DFT results

DFT-r2SCAN gives B4PAsSb2 (space group Pmm2, #25) a mean electron mass of 0.33 electron masses.

DFT-PBEsol gives Ca2PtSn (space group Cmc21, #36) a density of states within about 0.2 eV of the Fermi level of 0.344 states/eV per atom.

r2SCAN+D3(BJ) predicts that CHBr3 (space group P63, #173) (at 8 GPa) has a volume of 17.6 Å³ per atom.

DFT-HSE06 predicts that Sr2PtLi (space group R3m, #160) has a volume of 33.1 Å³ per atom.